TlCrBr3 in C2/c by DFT-r2SCAN → volume 30.2 Å³ per atom
As2O3 in Fdd2 by r²SCAN+rVV10 → energy above competing phases 27 meV/atom
Zn3MnS4 in P3m1 by DFT-r2SCAN → volume 20.0 Å³ per atom
NiMn(CO3)2 in R-3 by r²SCAN+U → formation energy -1.68 eV per atom